Calculations on the second intermediate in the aqueous cleavage of the Zr-N bond of ZrF3-NH2 (a cluster model of the oxidised surface of a nitride of Zr) by H2O2 (keeping its O-O bond) (3 further explicit waters, etchant at 1 mol/L, a path on which the metal first binds the new group; at this point: with the bond whole and a new group other than water on the metal) with ωB97M-V/SMD//B3LYP-D4 yield a Wiberg bond index of the Zr–N bond to the leaving group of 0.34, a q_IAO(central Zr) of 1.81 e and a charge of the departing N atom in the intrinsic atomic orbital basis of -0.80 e.